DFT results

bare TiN(100) surface, ordered monolayer of the phosphonic acid C11H26NO3P (R-PO(OH)2 → RPO3H* + ½ H2, R = 11-aminoundecyl), 3.74 molecules/nm², 1 per cell / r²SCAN+rVV10 on rev-vdW-DF2 geometries (remark: not checked against measurements) / reaction energy per molecule (from the uncoated surface and the gas, negative if favourable): -4.37 eV / work function of the uncoated surface: 2.80 eV
pristine (110) facet of Ta, ordered monolayer of the phosphonic acid C4H11O3P (R-PO(OH)2 → RPO3* + H2, R = butyl), 3.72 molecules/nm², 2 per cell / r²SCAN+rVV10 on rev-vdW-DF2 geometries (remark: not checked against measurements) / reaction energy per molecule (from the uncoated surface and the gas, negative if favourable): -4.75 eV / work function of the uncoated surface: 5.01 eV
bare Pt(111), ordered monolayer of the alkyne C8H6 (R-C≡CH → RCC* + ½ H2, R = phenyl), 5 molecules per nm², 2 per cell / rev-vdW-DF2 (remark: not checked against measurements; includes a rearrangement of the surface) / reaction energy per molecule (from the uncoated surface and the gas, negative if favourable): -1.66 eV / reaction energy per area (from the uncoated surface and the gas, negative if favourable): -8.3 eV/nm²
bare AlN(10-10) surface, ordered monolayer of the alcohol C8H18O (R-OH → RO* + H*, R = octyl, H* on a surface anion), 2.59 molecules/nm², 2 per cell / rev-vdW-DF2 (remark: not checked against measurements) / reaction energy per molecule (from the uncoated surface and the gas, negative if favourable): -3.70 eV / reaction energy per area (from the uncoated surface and the gas, negative if favourable): -9.6 eV/nm²
bare GaN(10-10), ordered monolayer of the amine C6H7N (R-NH2 → RNH2*, R = phenyl), 3.04 molecules per nm², 1 per cell / r²SCAN+rVV10 on rev-vdW-DF2 geometries (remark: not checked against measurements; protons moved, so the layer isn't quite the equation's product) / reaction energy per molecule (from the uncoated surface and the gas, negative if favourable): -2.92 eV
bare Ni(111), ordered monolayer of the carboxylic acid C13H10O2 (R-COOH → RCOO* + ½ H2, R = biphenyl-4-yl), 3.85 molecules per nm², 2 per cell / BEEF-vdW on rev-vdW-DF2 geometries (remark: not checked against measurements) / reaction energy per molecule (from the uncoated surface and the gas, negative if favourable): -1.17 eV / work function of the uncoated surface: 5.28 eV
bare RuAl(110) surface, ordered monolayer of the phosphonic acid C8H19O3P (R-PO(OH)2 → RPO3* + H2, R = octyl), 3.19 molecules/nm², 2 per cell / rev-vdW-DF2 (remark: not checked against measurements; r2SCAN+rVV10's magnetism here may be an artefact; the molecules pull a cation off the surface, and may etch it) / reaction energy per molecule (from the uncoated surface and the gas, negative if favourable): -3.15 eV / reaction energy per area (from the uncoated surface and the gas, negative if favourable): -10.0 eV/nm²
bare NiAl(110) surface, ordered monolayer of the carboxylic acid C9H18O2 (R-COOH → RCOO* + ½ H2, R = octyl), 4.33 molecules/nm², 1 per cell / rev-vdW-DF2 (remark: not checked against measurements) / reaction energy per molecule (from the uncoated surface and the gas, negative if favourable): -2.13 eV / reaction energy per area (from the uncoated surface and the gas, negative if favourable): -9.2 eV/nm² / work function of the uncoated surface: 4.97 eV
pristine (111) facet of Ir, ordered monolayer of the phosphonic acid C2H7O3P (R-PO(OH)2 → RPO3H* + ½ H2, R = ethyl), 4.49 molecules/nm², 2 per cell / BEEF-vdW on rev-vdW-DF2 geometries (remark: not checked against measurements; a thicker slab probably binds a little more strongly) / reaction energy per molecule (from the uncoated surface and the gas, negative if favourable): -0.84 eV
adsorbate-free anatase TiO2(101), ordered monolayer of the carboxylic acid C12H25NO2 (R-COOH → RCOO* + H*, R = 11-aminoundecyl, H* on a surface anion), 2.58 molecules/nm², 1 per cell / BEEF-vdW on rev-vdW-DF2 geometries (remark: not checked against measurements) / reaction energy per molecule (from the uncoated surface and the gas, negative if favourable): -1.62 eV